Q: What does the Bethe-Salpeter equation for an X-ray absorption spectrum (on r2SCAN's bands) give for (NO)(CO2)(BF4) (space group P21/m)?
A: The cross-section at the first peak of the N K edge by the Bethe-Salpeter equation is 17.19 Mb.